Computed values

vanadium disilicide (VSi₂) (P6₂22), H interstitial | RPBE + defect scattering theory (remark: not checked against measurements; only the initial slope, as a whole at.% may add far less) | isotropic average of the dilute-limit defect resistivity per at.% 4.75 μΩ cm per at.%
an isolated pair of neutral Mn and Pd atoms, lowest electronic state found | scalar-relativistic r2SCAN | excitation energy from the lowest to the next electron configuration found at 1 Å 0.01 eV | excitation energy from the lowest to the next electron configuration found at 1.1 Å 0.01 eV | excitation energy from the lowest to the next electron configuration found at 1.2 Å 0.33 eV | excitation energy from the lowest to the next electron configuration found at 1.3 Å 0.24 eV | excitation energy from the lowest to the next electron configuration found at 1.4 Å 0.25 eV | excitation energy from the lowest to the next electron configuration found at 1.5 Å 0.59 eV
gas-phase abstraction reaction of H atoms with HfCl₄ to give HfCl₃ and HCl | ωB97M-V//ωB97X-D3(BJ) (remark: this method missed its lab check on activation energies; strong spin-orbit coupling is left out) | H(TS) − H(separated reactants) at 298 K on the doublet (S = 1/2) surface 70.0 kJ/mol
wz-AlN:Zn,Hf with 25% Zn and 25% Hf as percentages of all cation sites, zero stress, one Al₂₄Zn₁₂Hf₁₂N₄₈ special quasirandom structure (SQS) | HSE06 (remark: the same calculation in r2SCAN+rVV10 missed its lab check) | squared thickness-mode coupling factor k_t² 21.6 %